Simulation summary

In the lab, CdIn2S4 (Fd-3m) shows a smallest direct gap of 2.62 eV (300 K, absorption).
Q: What does B3LYP give for spinel cadmium indium sulfide?
A: The calculated smallest direct gap is 2.716 eV.